Crystal & System & Functional & Remark & Solution energy E$_{sol}$ referenced to NaCl-type SrO and monoclinic HfO$_2$ [eV per Sr] \\
\hline
free-standing Hf$_{0.5}$Zr$_{0.5}$O$_2$ slab (parent phase: monoclinic P21/c, orientation: ($\bar{1}$11), cation layers: 6) & Hf and Zr in alternate planes, with 2 H2O taken up on each face, doped with 1 Sr for Hf and 1 O vacancy per 44 Å² cell, dopants in the outermost cation layer at the face with the higher vacuum level before doping & one-shot HSE06 on r²SCAN+rVV10 orbitals and geometries & not checked against measurements & -0.513 \\